First-principles data

Crystal, Symmetry, Functional, Conduction-band effective mass [m₀]
Hg4ZnCdTe6, C2, RPBE, 0.34
HgMg4ZnS4Se2, Cm, r²SCAN+D4, 0.24